DFT results

compound, case, method, remark, intrinsic-atomic-orbital (IAO) charge of Zn (ground state) [e]
amorphous HfO2 on amorphous In3GaZn2O8, Zn atom (bonded to 4 O at 1.90 to 2.12 Å; 4.0 Å from the defect's centre; 2.1 Å into the amorphous In3GaZn2O8 from the interface) at an O vacancy with added 2 H (charge +4; 0.7 Å into the amorphous HfO2 from the interface) in a stack, HSE06, one small model of the interface; includes a wider rearrangement of the stack; the passivant doesn't stay bonded at the defect, 1.52